We ran r2SCAN+rVV10 on hydroxylated monoclinic HfO2(001), with 7.6 bridging OH per nm², after adsorbing 3.8 HF per nm² (1.05 nm² cell) (remark: from a provisional projection) and found that its mean F-Hf ICOHP for added F bonded to 1 Hf is -5.84 eV and its mean BO(F–Hf) by ICOBI, added F bonded to 1 Hf is 0.65.